At the PET-OMAD-S (machine-learned potential) level, SnCu<sub>2</sub>Mg<sub>3</sub> (P4/mmm) (remark: without LO-TO splitting) shows a highest-frequency Γ mode without LO–TO splitting of 266 cm^-1.

At the DFT (r2SCAN) level, IrRuTiMg (F-43m) ((111) plane strained biaxially by -1%) (remark: without LO-TO splitting) shows a highest-frequency Γ mode without LO–TO splitting of 357 cm^-1.

According to hybrid DFT (HSE06), Al<sub>3</sub>W<sub>8</sub>C (P422) (remark: without LO-TO splitting) has a highest-frequency Γ mode without LO–TO splitting of 583 cm^-1.

At the HSE06+D3(BJ) level, In3GaSe3S (R3m) (+3% shear strain between [1-100] and [0001]) (remark: without LO-TO splitting) shows a highest-frequency Γ mode without LO–TO splitting of 287 cm^-1.

According to DFT (r2SCAN), Mg2LaTaSe6 (R-3) (remark: without LO-TO splitting) has a highest-frequency Γ mode without LO–TO splitting of 242 cm^-1.

At the DFT (PBEsol) level, beta-SrCN<sub>2</sub> (R-3m) (remark: without LO-TO splitting) shows a highest-frequency Γ mode without LO–TO splitting of 2045 cm^-1.

According to rVV10, BiCdSbF<sub>8</sub> (Cm) (at the lattice parameters of MgBiSbF<sub>8</sub>) (remark: without LO-TO splitting) has a highest-frequency Γ mode without LO–TO splitting of 536 cm^-1.

According to GFN1-xTB (tight binding), Al5P4As (I-4m2) (remark: without LO-TO splitting) has a highest-frequency Γ mode without LO–TO splitting of 424 cm^-1.

At the MACE-MPA-0 (machine-learned potential) level, Au<sub>4</sub>AgZr (F-43m) (at the lattice parameters of ZrAgCu<sub>4</sub>) (remark: without LO-TO splitting) shows a highest-frequency Γ mode without LO–TO splitting of 441 cm^-1.

At the MACE-MPA-0 (machine-learned potential) level, Bi<sub>3</sub>Mg<sub>4</sub>Cs (P4/mmm) (remark: without LO-TO splitting) shows a highest-frequency Γ mode without LO–TO splitting of 222 cm^-1.

According to DFT (PBEsol), Ti5Pd (P4/mmm) (remark: without LO-TO splitting) has a highest-frequency Γ mode without LO–TO splitting of 269 cm^-1.

At the DFT (r2SCAN) level, Y<sub>2</sub>Ge<sub>2</sub>O<sub>7</sub> (C2/m) ((001) plane strained biaxially by +2%) (remark: without LO-TO splitting) shows a highest-frequency Γ mode without LO–TO splitting of 941 cm^-1.